* LiAgSO4 in I-4: DFT-PBEsol elastic stiffness constant C33 58.49 GPa, elastic stiffness constant C44 13.47 GPa, νH 0.391, longitudinal acoustic velocity (polycrystalline average) 4.218 km/s, transverse sound velocity vt of the polycrystalline aggregate 1.787 km/s, Debye characteristic temperature from elastic data 251.0 K
* Cd₃PtGa₃Ge₂ in P6̄2m, on the lattice of Mg3PtGa3Ge2: DFT-r2SCAN calculated E_gap 0.00 eV
* SrCoAlO₆ in P3̄1c: PET-OMat-S (machine-learned potential) incompressibility 90 GPa
* Cd₂SnS₃ in P3̄m1: optPBE-vdW atomic volume 22.5 Å^3/atom
* Au₂InBi in Pmmm: PET-OMat-S (machine-learned potential) atomic volume 25.2 Å^3/atom
* HfNiGeSi in P4/nmm: DFT-PBEsol DOS within ~0.2 eV of EF 0.541 states/eV per atom
* Ti₅Pt in Cmmm, +3% uniaxial strain along [010]: DFT (LDA) DOS within ~0.2 eV of EF 1.248 states/eV per atom
* RbCrS2O8 in P-3, on the lattice of KCrS2O8: DFT-PBEsol (remark: doubtful) hole effective mass (harmonic mean over directions) 8.992 m0
* Zr₃MoCo₂Cu₂ in P4mm, on the lattice of Ti3MoCo2Cu2: DFT-r2SCAN incompressibility 275 GPa
* Cs₂RbIrO₆ in Fm3̄m: DFT (LDA) (remark: without LO-TO splitting) highest phonon wavenumber at q = 0 (without LO–TO splitting) 818 cm⁻¹
* Na₄Ga₄As₃P in P1: DFT-r2SCAN conduction-band effective mass 0.15 m0
* BaSrIrMg in R3m, +1.2% biaxial strain in the (0001) plane: DFT-r2SCAN DOS within ~0.2 eV of EF 0.744 states/eV per atom, energy relative to the unstrained structure 2.482 meV per atom, average in-plane stress (σxx + σyy)/2 (tensile > 0) 0.905 GPa
* WCo₂Al in Fm3̄m, on the lattice of TaCo2Al: DFT (LDA) magnetization M 0.38 μB/atom
* BaSe in P63/mmc: BEEF-vdW GH 18.11 GPa, VRH-averaged elastic modulus E 45.93 GPa, elastic stiffness constant C11 52.27 GPa, elastic stiffness constant C12 24.08 GPa, elastic stiffness constant C13 16.77 GPa
* zinc metaborate in I4/m: DFT-r2SCAN calculated smallest direct gap 5.067 eV
* Sc₂Hf₆AsP₃ in Amm2: DFT-r2SCAN formation energy per atom -0.96 eV per atom